Calculated properties

## Zr3TiSe8 (space group R-3m)
LDA results
remark: doubtful: it includes the strain energy of another functional's geometry
heat of formation: -1.3 eV per atom

## TlCuZrSe3 (space group Cmcm)
LDA results
remark: doubtful: it includes the strain energy of another functional's geometry
heat of formation: -0.9 eV per atom

## Mg4SSeTe3Zn (space group P1, triclinic)
PBEsol results
heat of formation: -0.9 eV per atom

## Hf3Zn2 (space group P4/mmm)
vdW-DF2 results
remark: doubtful: it includes the strain energy of another functional's geometry
heat of formation: -0.1 eV per atom

## SrMgPt2Si2 (space group P-3m1)
HSE06 results
remark: doubtful: it includes the strain energy of another functional's geometry
heat of formation: -0.9 eV per atom

## Al2LaNiRh (space group P4/nmm, tetragonal)
r2SCAN results
heat of formation: -0.7 eV per atom

## Ca3La4 (space group I4/mmm, tetragonal)
r2SCAN results
heat of formation: 0.0 eV per atom

## Ga2In2SSe3 (space group Pm, monoclinic), two-dimensional (2D) nanosheet, 1 layer thick
rev-vdW-DF2 results
heat of formation: -0.5 eV per atom

## As4Cu4GeSi3Zr4 (space group I-42m, tetragonal)
SOGGA results
heat of formation: -0.7 eV per atom

## AgAuIn (space group I4mm, tetragonal)
OFR2 results
remark: doubtful: it includes the strain energy of another functional's geometry
heat of formation: -0.1 eV per atom

## Ba2Au3Ge (space group Pmm2)
HSE06 results
heat of formation: -0.7 eV per atom

## In2SSeTe (space group Cm, monoclinic)
rev-vdW-DF2 results
remark: doubtful: it includes the strain energy of another functional's geometry
heat of formation: -0.4 eV per atom

## Zr6TeSSe10 (space group P1)
rev-vdW-DF2 results
heat of formation: -1.4 eV per atom

## Ga2SeSi (space group I-42d, tetragonal)
AM05 results
remark: doubtful: it includes the strain energy of another functional's geometry
heat of formation: -0.2 eV per atom

## Mg3AgCu2 (space group P4/mmm)
r2SCAN results
heat of formation: -0.1 eV per atom

## Cs3H3K2NaP3 (space group R3, rhombohedral)
LDA results
remark: doubtful: it includes the strain energy of another functional's geometry
heat of formation: -0.4 eV per atom

## vanadium digermanide (space group P6222, hexagonal)
r2SCAN+rVV10 results
heat of formation: -0.2 eV per atom

## As2Ba4Cs3RbSb2 (space group I4mm, tetragonal)
HSE06 results
heat of formation: -0.9 eV per atom

## AgAuLa4Li2O4Se4 (space group I-42m, tetragonal)
PBEsol+D3 results
remark: doubtful: it includes the strain energy of another functional's geometry
heat of formation: -2.3 eV per atom

## Hf2Se8SnV (space group P2/m, monoclinic)
r2SCAN+D3(BJ) results
remark: not the ground state
heat of formation: -1.0 eV per atom

## NiPt4U (space group F-43m, cubic)
rVV10 results
heat of formation: -0.4 eV per atom

## HfN2Zr (space group Pmmn, orthorhombic)
r2SCAN+D3(BJ) results
heat of formation: -2.0 eV per atom

## IrS4Sn (space group P2/m, monoclinic), two-dimensional (2D) nanosheet, 1 layer thick
HSE06+D3(BJ) results
remark: doubtful: it includes the strain energy of another functional's geometry
heat of formation: -0.3 eV per atom

## Cu2InSi (space group P21/m, monoclinic)
r2SCAN results
heat of formation: 0.0 eV per atom

## CoFe4Ni2Pd (space group I4mm, tetragonal)
PBEsol results
heat of formation: 0.0 eV per atom

## Be4CdZn3Te8 (space group P3m1)
r2SCAN results
heat of formation: -0.5 eV per atom

## BiCa2O6Sb (space group R-3, rhombohedral)
LDA results
remark: doubtful: it includes the strain energy of another functional's geometry
heat of formation: -2.4 eV per atom

## Pd2Si (space group Fm-3m)
PET-OMat-S (machine-learned potential) results
heat of formation: -0.6 eV per atom
expt.: Pd2Si (P-62m): formation enthalpy = -240 kJ/mol (298 K)

## GaNiTi (space group P-62m, hexagonal)
PBEsol results
heat of formation: -0.6 eV per atom

## AgORa2ReS5 (space group I4mm, tetragonal)
PBEsol results
heat of formation: -1.0 eV per atom

## AgAuCs6O2 (space group P-6m2, hexagonal)
r2SCAN results
heat of formation: -0.8 eV per atom

## BaBiO6ScSr (space group R3, rhombohedral)
PBEsol results
heat of formation: -2.5 eV per atom